Compound, Method, Remark, Energy to give off solid Li2O [eV per formula unit]
α-lithium gallium oxide, r²SCAN, the crystal is unstable, 0.79